compound & space group & system & theory & result & expt. \\
\hline
NbSi4Ti & F222 & -1.5% uniaxial strain along [001] & DFT (PBEsol) & calculated band-gap energy 0.0 eV & - \\
AlAs3In2 & P3m1 & - & DFT (PBEsol) & Debye temperature from elastic constants 271.4 K & - \\
RuCo3GeSi3 & R3 & -0.8% uniaxial strain along [11-20] & DFT (PBE) & unit-cell edge length c 8.042 angstrom; mass density 7.586 g/cc; average nearest-neighbor distance 2.346 angstrom; minimum first-shell distance around Ru 2.408 angstrom; d_max from Ru to its first coordination shell 2.860 angstrom; strain averaged over the two transverse directions 0.235 % & - \\
BrNNb & Cmmm & - & PET-OMat-S (machine-learned potential) & G_VRH 56.43 GPa; VRH Young's modulus 145.7 GPa & - \\
CrMo3O12 & Pm & - & rev-vdW-DF2 & ΔEf -2.0 eV/atom & - \\
F6MnRbTl & Imma & - & PBE+U & ΔEf -2.6 eV/atom & - \\
Si15Sn & Amm2 & - & DFT (PBEsol) & mass density 2.687 g/cc; average nearest-neighbor distance 2.367 angstrom; lattice parameter a 3.894 angstrom; lattice constant b 7.792 angstrom; unit-cell edge length c 21.99 angstrom; mean Sn-site bond distance (CN = 4) 2.531 angstrom & - \\
HfSi8TiV2 & Cm & +1% biaxial strain in the (001) plane, other dimensions held & DFT-LDA & N(E) within ~0.4 eV of EF 0.490 states/eV per atom & - \\
CN3Ti4 & Cmmm & +0.5% biaxial strain in the (100) plane & AM05 & N(E) within ~0.2 eV of EF 0.356 states/eV per atom; elastic strain energy 1.033 meV/atom; average in-plane stress (tensile positive) 3.094 GPa & - \\
AgScSe2 & I41/amd & -2% uniaxial strain along [110] & DFT (PBE) & mean atomic volume 23 Å³/atom & - \\
zirconium orthosilicate (ZrSiO4) & Cmmm & - & r2SCAN meta-GGA & calculated band-gap energy 2.0 eV & ZrSiO4 (phase not stated): band gap 6.5 eV (approximate) \\
MgO & Pm-3n & - & PW91 & bulk modulus B0 85 GPa & MgO (magnesiowustite): bulk modulus 160 GPa (isothermal) \\
half-Heusler HfPdSn & - & - & HSE06 hybrid DFT & calculated lowest direct band-gap energy E_dir 1.840 eV & - \\
GeN8Si5 & Pm & - & DFT (PBE) & mean atomic volume 11 Å³/atom & - \\
CNVW & P2/m & - & r2SCAN meta-GGA & N(E) within ~0.2 eV of EF 0.279 states/eV per atom & - \\
CMoNbSi & Pmm2 & - & r2SCAN meta-GGA & N(E) within ~0.2 eV of EF 0.461 states/eV per atom; average Fermi velocity 3.983 10⁵ m/s & - \\